First-principles data

InGaZnO₄ (amorphous, quench rate = 3 K/ps), O atom (bonded to 1 In, 2 Ga and 1 Zn at 1.89 to 2.23 Å), defect-free, melt-quenched sample 3 / HSE06 on r2SCAN geometries (remark: such values missed their lab check; a learned potential made the glass) / ¹⁷O QCC (C_Q): -3.00 MHz